First-principles data

Crystal; Space group; Theory; Remark; Formation enthalpy [eV per atom]
tetragonal PtZnSi4N4; P42/mcm; r2SCAN+rVV10; -; 0.71
hexagonal CdMoN2; P63/mmc; SevenNet-0 (machine-learned potential); -; 0.01
spinel zinc indate; -; AM05; doubtful: it includes the strain energy of another functional's geometry; -1.50
tetragonal SrCa2Si; P4/mmm; DFT (r2SCAN); -; -0.17
BeHg2Se2Te; Imm2; DFT (r2SCAN); -; -0.38
TaWNb8; P-1; hybrid DFT (HSE06); -; -0.02
tetragonal Rb2CdO2; I4/mmm; DFT (r2SCAN); -; -1.21
hexagonal Hf4SiC2S; P-6m2; hybrid DFT (HSE06); -; -1.16
rhombohedral Sb2S2Te; R3m; DFT (LDA); -; -0.27
Mg3Co2Ga; P4/mmm; hybrid DFT (HSE06); doubtful: it relaxed to a cell whose proportions differ from the given one's by over 8%; -0.06
orthorhombic Nb2TiC3; Immm; hybrid DFT (HSE06); -; -0.84
cubic Si3As4; Fd-3m; PET-MAD-S 1.6 (machine-learned potential); -; 0.15
tetragonal LaAg2Al2; I4/mmm; DFT (PBEsol); -; -0.37
Mg2NiCu; Fm-3m; revTPSS; -; -0.03
orthorhombic SrCaSb2O4Cl2; Amm2; DFT (LDA); -; -2.43
monoclinic SnTiS2Se2; C2; PET-OMAD-S (machine-learned potential); doubtful: it relaxed to a cell whose proportions differ from the given one's by over 8%; -0.59
orthorhombic Zr2Ru3IrSi3; Amm2; hybrid DFT (HSE06); doubtful: it includes the strain energy of another functional's geometry; -0.98
Ti3ReCo2; P4/mmm; DFT (r2SCAN); -; -0.37
trigonal PbVAsO6; P312; r2SCAN+rVV10; -; -1.85
rhombohedral Zn2TiSnO6; R3; MACE-MPA-0 (machine-learned potential); -; -2.07
cubic TiCu3; Fm-3m; r2SCAN+D3(BJ); -; -0.08
tetragonal sodium tetrathiotantalate; I-42m; SevenNet-0 (machine-learned potential); -; -1.13
cubic W6RhNi; Pm-3; DFT (PBEsol); -; 0.09
orthorhombic Ca2Mn4PbGe3; Amm2; DFT (LDA); doubtful: it includes the strain energy of another functional's geometry; -0.16